Calculated properties

zirconium(IV) iodide in No. 215, (001) in-plane biaxial strain of +2% by mBJ -> calculated minimum direct energy gap 2.938 eV
ordered Na0.5Li0.5Ta0.5Nb0.5Se3 in No. 146 by PBE -> calculated minimum direct energy gap 0.668 eV
In2AlAs3 in P3m1 by TASK -> calculated minimum direct energy gap 1.399 eV
YAl3N4 in No. 221, same cell size and shape as ScAl3N4 by PBEsol -> calculated minimum direct energy gap 1.491 eV